Calculated properties

According to r2SCAN+rVV10, C12H12N2O5SZn in #2 has a nearest-neighbour bond length d(H–O) of 0.96 Å, a nearest-neighbour bond length d(H–C) of 1.08 Å, a nearest-neighbour bond length d(N–C) of 1.33 Å, a shortest C–C distance of 1.36 Å, a nearest-neighbour bond length d(O–S) of 1.54 Å and a nearest-neighbour bond length d(Zn–O) of 1.99 Å. At the r2SCAN+U level, CsScPuBr6 in P312 shows a nearest-neighbour bond length d(Sc–Br) of 2.70 Å, a nearest-neighbour bond length d(Pu–Br) of 2.97 Å and a nearest-neighbour bond length d(Cs–Br) of 3.64 Å. According to r2SCAN+rVV10, Cs3Ce3ThTe8 in R-3m has a nearest-neighbour bond length d(Th–Te) of 3.15 Å, a nearest-neighbour bond length d(Ce–Te) of 3.20 Å and a nearest-neighbour bond length d(Cs–Te) of 3.82 Å. At the r2SCAN meta-GGA level, Zn3Ga2Al3 in #63 shows a shortest Zn–Zn distance of 2.61 Å, a nearest-neighbour bond length d(Zn–Al) of 2.68 Å and a nearest-neighbour bond length d(Ga–Al) of 2.72 Å. According to r2SCAN meta-GGA, Pd2AuIn in Fm-3m has a nearest-neighbour bond length d(Pd–Au) of 2.79 Å and a nearest-neighbour bond length d(Pd–In) of 2.79 Å. At the r2SCAN+rVV10 level, CsRbSiSeS2 in #12 shows a nearest-neighbour bond length d(Si–S) of 2.07 Å, a nearest-neighbour bond length d(Si–Se) of 2.22 Å, a nearest-neighbour bond length d(Rb–S) of 3.32 Å and a nearest-neighbour bond length d(Cs–S) of 3.47 Å. At the r2SCAN meta-GGA level, ScIr2Si in #63 shows a nearest-neighbour bond length d(Ir–Si) of 2.43 Å and a nearest-neighbour bond length d(Sc–Si) of 2.71 Å. According to r2SCAN meta-GGA, Fe2Pd6Pt in #14 has a nearest-neighbour bond length d(Fe–Pd) of 2.46 Å, a shortest Pd–Pd distance of 2.61 Å and a nearest-neighbour bond length d(Pd–Pt) of 2.66 Å. According to r2SCAN meta-GGA, Hf6PdGa2 in #189 has a nearest-neighbour bond length d(Hf–Pd) of 2.68 Å and a nearest-neighbour bond length d(Hf–Ga) of 2.91 Å. According to r2SCAN+U, CsRb2PuCl5 in #71 has a nearest-neighbour bond length d(Pu–Cl) of 2.75 Å, a nearest-neighbour bond length d(Rb–Cl) of 3.23 Å and a nearest-neighbour bond length d(Cs–Cl) of 3.89 Å. According to r2SCAN+rVV10, Ba6Te3SeBr2 in #12 has a nearest-neighbour bond length d(Ba–Se) of 3.30 Å, a nearest-neighbour bond length d(Ba–Te) of 3.39 Å and a nearest-neighbour bond length d(Ba–Br) of 3.40 Å. At the r2SCAN meta-GGA level, Pd6CuAl2 in #136 shows a nearest-neighbour bond length d(Pd–Cu) of 2.52 Å and a nearest-neighbour bond length d(Pd–Al) of 2.59 Å. At the r2SCAN+U level, CaScCr2O8 in #119 shows a nearest-neighbour bond length d(Cr–O) of 1.63 Å, a nearest-neighbour bond length d(Sc–O) of 2.17 Å and a nearest-neighbour bond length d(Ca–O) of 2.28 Å. At the r2SCAN+rVV10 level, C11H10Cl2N4OZn in #43 shows a nearest-neighbour bond length d(Zn–Cl) of 2.22 Å. According to r2SCAN+rVV10, Eu3TaAs3O in Pnma has a nearest-neighbour bond length d(Ta–O) of 1.89 Å, a nearest-neighbour bond length d(Ta–As) of 2.43 Å and a nearest-neighbour bond length d(Eu–O) of 2.44 Å. At the r2SCAN meta-GGA level, Rh6Zn5Al in Cmmm shows a nearest-neighbour bond length d(Rh–Al) of 2.56 Å and a nearest-neighbour bond length d(Rh–Zn) of 2.57 Å. At the r2SCAN+rVV10 level, C14H10CdN6O6 in #15 shows a nearest-neighbour bond length d(C–H) of 1.08 Å, a nearest-neighbour bond length d(O–N) of 1.23 Å, a nearest-neighbour bond length d(C–N) of 1.32 Å and a nearest-neighbour bond length d(Cd–N) of 2.39 Å. At the r2SCAN meta-GGA level, CaCo2Zn9 in #141 shows a nearest-neighbour bond length d(Co–Zn) of 2.47 Å and a nearest-neighbour bond length d(Ca–Zn) of 3.26 Å. According to r2SCAN+rVV10, MgIn12Bi6 in R-3m has a shortest In–In distance of 3.00 Å and a nearest-neighbour bond length d(Mg–Bi) of 3.08 Å. According to r2SCAN meta-GGA, BaCu2S2 in #70 has a nearest-neighbour bond length d(Cu–S) of 2.35 Å and a nearest-neighbour bond length d(Ba–S) of 3.17 Å. At the r2SCAN meta-GGA level, Sc6GaSb2 in #189 shows a nearest-neighbour bond length d(Sc–Ga) of 2.76 Å and a nearest-neighbour bond length d(Sc–Sb) of 2.95 Å. According to r2SCAN meta-GGA, KVO2(SO4)·H2O in #19 has a nearest-neighbour bond length d(H–O) of 0.97 Å, a nearest-neighbour bond length d(S–O) of 1.45 Å, a nearest-neighbour bond length d(V–O) of 1.59 Å and a nearest-neighbour bond length d(K–O) of 2.73 Å. At the r2SCAN meta-GGA level, Nb6Mo5Rh in #71 shows a nearest-neighbour bond length d(Nb–Mo) of 2.77 Å and a nearest-neighbour bond length d(Nb–Rh) of 2.79 Å. At the r2SCAN+rVV10 level, KDySiSe4 in #4 shows a nearest-neighbour bond length d(Si–Se) of 2.24 Å, a nearest-neighbour bond length d(Dy–Se) of 2.90 Å and a nearest-neighbour bond length d(K–Se) of 3.28 Å. According to r2SCAN meta-GGA, Y6MgRu2 in #71 has a shortest Ru–Ru distance of 2.56 Å, a nearest-neighbour bond length d(Y–Ru) of 2.73 Å, a nearest-neighbour bond length d(Mg–Ru) of 3.09 Å and a nearest-neighbour bond length d(Y–Mg) of 3.19 Å. At the r2SCAN+rVV10 level, K2MgHfSe4 in P2/m shows a nearest-neighbour bond length d(Hf–Se) of 2.67 Å, a nearest-neighbour bond length d(Mg–Se) of 2.74 Å and a nearest-neighbour bond length d(K–Se) of 3.18 Å. According to r2SCAN meta-GGA, Y5Al2Se2 in #64 has a shortest Al–Al distance of 2.68 Å and a nearest-neighbour bond length d(Y–Se) of 3.00 Å. At the r2SCAN+rVV10 level, NiPdTe4 in #10 shows a nearest-neighbour bond length d(Ni–Te) of 2.58 Å and a nearest-neighbour bond length d(Pd–Te) of 2.70 Å. At the r2SCAN meta-GGA level, MnPt9Zn2 in P4/mmm shows a nearest-neighbour bond length d(Pt–Zn) of 2.74 Å, a shortest Pt–Pt distance of 2.75 Å and a nearest-neighbour bond length d(Mn–Pt) of 2.76 Å. At the r2SCAN+rVV10 level, C7H12NO5P in #2 shows a nearest-neighbour bond length d(H–O) of 1.00 Å, a nearest-neighbour bond length d(H–N) of 1.03 Å, a nearest-neighbour bond length d(C–H) of 1.08 Å, a nearest-neighbour bond length d(C–O) of 1.35 Å, a shortest C–C distance of 1.38 Å and a nearest-neighbour bond length d(P–O) of 1.51 Å. According to r2SCAN+rVV10, CaYTe2 in #166 has a nearest-neighbour bond length d(Y–Te) of 3.09 Å and a nearest-neighbour bond length d(Ca–Te) of 3.13 Å. At the r2SCAN meta-GGA level, Na5GaGe2 in #11 shows a nearest-neighbour bond length d(Ga–Ge) of 2.33 Å and a nearest-neighbour bond length d(Na–Ge) of 2.94 Å.